Q: What does r2SCAN+rVV10 with HSE06 band edges give for 1L-WSeS/1L-MoSe2 (remark: this method failed a lab check: barrier for holes)?
A: The valence-band offset (MoSe2 minus WSeS) is 0.264 eV.

Q: What does r2SCAN+rVV10 with HSE06 band edges give for 1L-Mo0.25W0.75Te2/1L-WS2 (remark: this method failed a lab check: barrier for holes)?
A: The valence-band offset (WS2 minus Mo0.25W0.75Te2) is -1.01 eV.

Task: estimate the r2SCAN+rVV10 with HSE06 band edges result for 1L-CdCl2/1L-Bi2Se3 (remark: this method failed a lab check: barrier for holes).
Answer: valence-band offset (Bi2Se3 minus CdCl2) 2.61 eV

Q: What does r2SCAN+rVV10 with HSE06 band edges give for PtSeS on HfSe2 (remark: this method failed a lab check: barrier for holes)?
A: The valence-band offset (HfSe2 minus PtSeS) is 0.811 eV.

Q: What does r2SCAN+rVV10 with HSE06 band edges give for HfS3 on phosphorene (remark: this method failed a lab check: barrier for holes)?
A: The valence-band offset (phosphorene minus HfS3) is 1.19 eV.

Q: What does r2SCAN+rVV10 with HSE06 band edges give for PbBi2Te4 on BiOI (remark: this method failed a lab check: barrier for holes)?
A: The valence-band offset (BiOI minus PbBi2Te4) is -1.27 eV.

Q: What does r2SCAN+rVV10 with HSE06 band edges give for 1L-HfS2/1L-phosphorene (remark: this method failed a lab check: barrier for holes)?
A: The valence-band offset (phosphorene minus HfS2) is 1.40 eV.

Task: estimate the r2SCAN+rVV10 with HSE06 band edges result for 1L-WSTe/1L-MoTeS (remark: unreliable, as it has next to no gap; this method failed a lab check: barrier for holes).
Answer: valence-band offset (MoTeS minus WSTe) -1.15 eV

Q: What does r2SCAN+rVV10 with HSE06 band edges give for 1L-MoTeS/1L-WSSe (remark: this method failed a lab check: barrier for holes)?
A: The valence-band offset (WSSe minus MoTeS) is 0.950 eV.

Q: What does r2SCAN+rVV10 with HSE06 band edges give for 1L-ZrSSe/1L-MoTe2 (remark: unreliable, as it has next to no gap; this method failed a lab check: barrier for holes)?
A: The valence-band offset (MoTe2 minus ZrSSe) is 1.10 eV.

Task: estimate the r2SCAN+rVV10 with HSE06 band edges result for SrFI on PtSSe (remark: this method failed a lab check: barrier for holes).
Answer: valence-band offset (PtSSe minus SrFI) 1.23 eV

Q: What does r2SCAN+rVV10 with HSE06 band edges give for 1L-BiOCl/1L-ZrSe2 (remark: this method failed a lab check: barrier for holes)?
A: The valence-band offset (ZrSe2 minus BiOCl) is 2.16 eV.

Task: estimate the r2SCAN+rVV10 with HSE06 band edges result for 1L-PtTeSe/1L-WSeS (remark: this method failed a lab check: barrier for holes).
Answer: valence-band offset (WSeS minus PtTeSe) -0.265 eV

Q: What does r2SCAN+rVV10 with HSE06 band edges give for WTeS on GeS (remark: this method failed a lab check: barrier for holes)?
A: The valence-band offset (GeS minus WTeS) is 0.498 eV.

Q: What does r2SCAN+rVV10 with HSE06 band edges give for 1L-ZrSe2/1L-HfSSe (remark: this method failed a lab check: barrier for holes)?
A: The valence-band offset (HfSSe minus ZrSe2) is -0.218 eV.

Task: estimate the r2SCAN+rVV10 with HSE06 band edges result for CdBr2 on SnSe2 (remark: this method failed a lab check: barrier for holes).
Answer: valence-band offset (SnSe2 minus CdBr2) 1.41 eV

Q: What does r2SCAN+rVV10 with HSE06 band edges give for 1L-InOBr/1L-WSeTe (remark: this method failed a lab check: barrier for holes)?
A: The valence-band offset (WSeTe minus InOBr) is 3.24 eV.

Q: What does r2SCAN+rVV10 with HSE06 band edges give for 1L-MgCl2/1L-MoSTe (remark: this method failed a lab check: barrier for holes)?
A: The valence-band offset (MoSTe minus MgCl2) is 4.54 eV.

Q: What does r2SCAN+rVV10 with HSE06 band edges give for PtSeS on In2Se3-tet (remark: this method failed a lab check: barrier for holes)?
A: The valence-band offset (In2Se3-tet minus PtSeS) is 1.17 eV.

Q: What does r2SCAN+rVV10 with HSE06 band edges give for 1L-MoTe2/1L-In2Se3-oct (remark: unreliable, as it has next to no gap; this method failed a lab check: barrier for holes)?
A: The valence-band offset (In2Se3-oct minus MoTe2) is -1.29 eV.

Task: estimate the r2SCAN+rVV10 with HSE06 band edges result for 1L-MoS2/1L-PtTe2 (remark: this method failed a lab check: barrier for holes).
Answer: valence-band offset (PtTe2 minus MoS2) 1.61 eV

Q: What does r2SCAN+rVV10 with HSE06 band edges give for LaOCl on PtTe2 (remark: this method failed a lab check: barrier for holes)?
A: The valence-band offset (PtTe2 minus LaOCl) is 3.54 eV.

Task: estimate the r2SCAN+rVV10 with HSE06 band edges result for 1L-GaGeTe/1L-ZrNCl (remark: this method failed a lab check: barrier for holes).
Answer: valence-band offset (ZrNCl minus GaGeTe) -2.13 eV

Q: What does r2SCAN+rVV10 with HSE06 band edges give for 1L-InOCl/1L-GeSe (remark: this method failed a lab check: barrier for holes)?
A: The valence-band offset (GeSe minus InOCl) is 3.70 eV.

Task: estimate the r2SCAN+rVV10 with HSE06 band edges result for 1L-TiNBr/1L-PtTe2 (remark: unreliable, as it has next to no gap; this method failed a lab check: barrier for holes).
Answer: valence-band offset (PtTe2 minus TiNBr) 1.84 eV

Task: estimate the r2SCAN+rVV10 with HSE06 band edges result for 1L-In2Se3-tet/1L-PtTe2 (remark: this method failed a lab check: barrier for holes).
Answer: valence-band offset (PtTe2 minus In2Se3-tet) 0.895 eV

Task: estimate the r2SCAN+rVV10 with HSE06 band edges result for 1L-Mo0.25W0.75S2/1L-WS2 (remark: this method failed a lab check: barrier for holes).
Answer: valence-band offset (WS2 minus Mo0.25W0.75S2) 0.104 eV

Task: estimate the r2SCAN+rVV10 with HSE06 band edges result for 1L-HfS2/1L-WSe2 (remark: this method failed a lab check: barrier for holes).
Answer: valence-band offset (WSe2 minus HfS2) 1.61 eV

Q: What does r2SCAN+rVV10 with HSE06 band edges give for 1L-SnS2/1L-In2Se3-tet (remark: this method failed a lab check: barrier for holes)?
A: The valence-band offset (In2Se3-tet minus SnS2) is 1.86 eV.

Q: What does r2SCAN+rVV10 with HSE06 band edges give for LaOCl on ZrSe3 (remark: this method failed a lab check: barrier for holes)?
A: The valence-band offset (ZrSe3 minus LaOCl) is 2.26 eV.

Task: estimate the r2SCAN+rVV10 with HSE06 band edges result for ZnPS3 on InSe (remark: this method failed a lab check: barrier for holes).
Answer: valence-band offset (InSe minus ZnPS3) 0.305 eV

Task: estimate the r2SCAN+rVV10 with HSE06 band edges result for 1L-MgI2/1L-Sb2Te3 (remark: this method failed a lab check: barrier for holes).
Answer: valence-band offset (Sb2Te3 minus MgI2) 1.61 eV